Calculated properties

compound  system  method  remark  log10 of the equilibrium fractional coverage by the intact molecule at 250 °C, ignoring reactions
bare Mo(110) slab  Mo(CO)6 adsorbed on a full inhibitor layer of hexafluoroacetylacetone (enol) (bound by Hhfac → C5HO2F6* + ½ H2; 2.6 per nm²), 10 Pa gas pressure, 1.54 nm² cell  transition-state theory on rev-vdW-DF2//r2SCAN+rVV10  not checked against measurements; with estimated vibrations  -10.4
bare W(110) slab  Mo(CO)6 adsorbed on a full inhibitor layer of butylamine (bound by BuNH2 → C4H10N* + ½ H2; 6.1 per nm²), less one molecule per cell,, 10 Pa gas pressure, 1.48 nm² cell  transition-state theory on r2SCAN+rVV10  not checked against measurements; it binds more strongly between the inhibitors; rates may be too high at low temperature; with estimated vibrations  -9.5